First-principles data

Compound  Symmetry  System  Theory  Remark  Result
monoclinic SrPTe3  P21/c  electron self-trapping  r2SCAN+rVV10  no self-trapped carrier was found  energy gain of the trapped state over the delocalized state 0.00 eV
trigonal Zr3C2N (10-11)  P-3m1  top layer a half layer of Zr, then C, Zr and N  DFT (r2SCAN)  -  work function φ 2.4 eV